Calculated properties

| formula | space group | case | theory | result |
|---|---|---|---|---|
| orthorhombic TiMo6 | Fmmm | -2.4% isotropic strain within the (010) plane | SevenNet-l3i5 (machine-learned potential) | energy difference ΔE with respect to the unstrained lattice 13.47 meV/atom; average in-plane stress (σ_xx + σ_yy)/2 (tensile > 0) -6.022 GPa |
| orthorhombic Ba4SrZr5O15 | Cmmm | +1.5% isotropic strain within the (001) plane | PET-MAD-S 1.6 (machine-learned potential) | energy difference ΔE with respect to the unstrained lattice 6.880 meV/atom; average in-plane stress (σ_xx + σ_yy)/2 (tensile > 0) 4.857 GPa |
| pyrochlore lutetium dititanate | - | (001) plane strained biaxially by -3%, remaining dimensions unchanged | PBEsol | energy difference ΔE with respect to the unstrained lattice 34.44 meV/atom; average in-plane stress (σ_xx + σ_yy)/2 (tensile > 0) -17.18 GPa |
| alpha-elemental boron | - | under uniaxial strain of -3% in the [1-100] direction | PBEsol | energy difference ΔE with respect to the unstrained lattice 9.032 meV/atom; uniaxial stress (tension positive) -13.16 GPa |